{"formula": "Cu2VS4", "sg": "P-42m, no. 111", "case": "(001)-plane biaxial strain: +0.8%", "xc": "optB88-vdW", "cell volume per atom [Å^3/atom]": 21.3}
{"formula": "Pb5Se3Te2", "sg": "Immm, no. 71", "case": "pressure: 4 GPa", "xc": "DFT-PBEsol", "cell volume per atom [Å^3/atom]": 28.3}
{"formula": "Y2Fe2BC", "sg": "Imma, no. 74", "xc": "r²SCAN+rVV10", "cell volume per atom [Å^3/atom]": 15.3}
{"formula": "chalcopyrite GaAlP2", "xc": "GFN1-xTB (tight binding)", "cell volume per atom [Å^3/atom]": 21.9}